{"compound": "amorphous InGaZnO4 of low density (5.53 g/cm³)", "system": "metal with a share of the trapped electrons at an O vacancy (charge 0)", "method": "r2SCAN", "remark": "such values missed their lab check; a learned potential made the glass; some sites may ionize in a larger cell", "magnitude of the ⁶⁷Zn quadrupole coupling constant C_Q, averaged over 11 sites where the metal is Zn [MHz]": 30.7, "⁶⁷Zn C_Q magnitude (min of 11 Zn sites) [MHz]": 7.3, "maximum magnitude of the ⁶⁷Zn quadrupolar coupling constant C_Q over 11 sites where that atom is Zn [MHz]": 47.6, "⁶⁷Zn NQCC (C_Q) magnitude scatter (1σ, N = 11 Zn sites) [MHz]": 14.4, "size of the quadrupole coupling C_Q of ⁶⁷Zn (mean over the 5 sites where it's bonded to 2 O) [MHz]": 41.7, "size of the quadrupole coupling C_Q of ⁶⁷Zn (mean over the 6 sites where it's bonded to 3 O) [MHz]": 21.6}